First-principles data

Formula	Symmetry	Case	Functional	Calculated smallest direct gap [eV]
Ga<sub>2</sub>B<sub>2</sub>P<sub>3</sub>Sb	R3m, no. 160	-	HSE	1.307
BeZn<sub>2</sub>Se<sub>2</sub>Te	P3m1, no. 156	biaxially strained by +2.25% in the (10-10) plane, cell otherwise fixed	GGA-PBEsol	0.467